Calculated properties

SiP (#160)
functional: DFT-LDA
incompressibility: 43 GPa

Na₅PO₄Te (#129)
functional: HSEsol+SOC
computed band gap: 3.47 eV

OsCl4 (Cmmm), -1% biaxial strain in the (001) plane
functional: evGW@r2SCAN
computed band gap: 2.92 eV

Tl₃MnCl₅ (#140)
functional: HISS
incompressibility: 17 GPa

CoNiCu (#156), P = 8 GPa
functional: PBEsol+DMFT
largest paramagnetic-state d-shell local moment at long times: 0.843 Bohr magnetons
highest instantaneous on-site magnetic moment of the d electrons: 1.601 Bohr magnetons
mass enhancement factor: 2.181

Ti2TaVGe2 (Immm)
functional: SG4
cell volume per atom: 15.6 Å3/atom

VFeCoAg (#47)
functional: DFT (PBEsol)
remark: doubtful
N(E) within ~0.2 eV of E_F: 0.860 states/eV per atom
mean Fermi speed: 1.966 10⁵ m/s
spin polarization near E_F: -86.15 %
largest on-site spin moment: 1.750 Bohr magnetons
spin-orbit-induced magnetic anisotropy energy (positive for an easy axis): -0.008 meV/atom
magnetocrystalline anisotropy constant K (K > 0 for an easy axis): -0.100 MJ/m³

CrSn₂ (#180)
functional: optB88-vdW
N(E) within ~0.2 eV of E_F: 0.734 states/eV per atom
spin polarization near E_F: 13.11 %
largest on-site spin moment: 2.630 Bohr magnetons

Sc3Ag3VTe8 (R-3m), at 6 GPa
functional: DFT (PBEsol)
length of lattice vector a: 7.686 Å
unit cell dimension c: 21.08 Å
calculated density: 7.068 g cm⁻³
nearest-neighbor distance averaged over all atoms: 2.787 Å
shortest Ag nearest-neighbour distance: 2.837 Å
d_max from Ag to its first coordination shell: 2.851 Å

L10 AuCu, biaxial ε_∥ = -3%, (100) plane
functional: DFT (PBEsol)
computed band gap: 0.00 eV

Sn₄GePb₃ (#156)
functional: WC
remark: doubtful: it includes the strain energy of another functional's geometry
ΔE_f: 0.19 eV/atom

MoMnIrGe (#216), +2% uniaxial strain parallel to [001]
functional: r2SCAN meta-GGA
remark: doubtful
N(E) within ~0.2 eV of E_F: 0.321 states/eV per atom
mean Fermi speed: 3.112 10⁵ m/s
spin polarization near E_F: 80.43 %
largest on-site spin moment: 3.289 Bohr magnetons
orbital moment of the most magnetic element: 0.048 Bohr magnetons
energy relative to the unstrained structure: 3.498 meV/atom

Ca₃CoNb₂O₉ (#164)
functional: r2SCAN meta-GGA
magnetic moment: 0.20 μB per atom

Cd₂Zr₃O₈ (#12)
functional: DFT (PBEsol)
ΔE_f: -2.69 eV/atom

rock-salt HgS (Fm-3m)
functional: MACE-MPA-0 (machine-learned potential)
v_L (polycrystal): 3.296 km/s
S-wave velocity of the polycrystalline material: 1.514 km/s
Debye temperature (elastic): 181.6 K
observed: HgS (cinnabar, P3121): longitudinal speed of sound = 2.4 km/s, transverse speed of sound = 1.27 km/s; HgS (phase not stated): Debye temperature = 152 K (calorimetric, extrapolated to 0 K)

RuSb4 (C2221)
functional: DFT (PBEsol)
Debye temperature (elastic): 286.1 K